MnNi9Al2 in P4/mmm by r²SCAN → unscreened plasma energy of free electrons 4.33 eV, least unscreened plasma energy over polarisations 3.89 eV, lowest plasmon 13.12 eV, plasmonic quality −ε1/ε2 at 633 nm 0.28, sunlight absorbed by an opaque piece 35 %, daylight through a 10 nm film 18 %